Calculated properties

Calculations on the (110) surface of K in Im-3m (11.1 Å film) with vdW-DF2 (remark: doubtful: the k-mesh, or the interpolation on it, may be too coarse) yield a work function of 1.3 eV. As measured, it has a work function of 2.39 eV (single crystal, (110) face).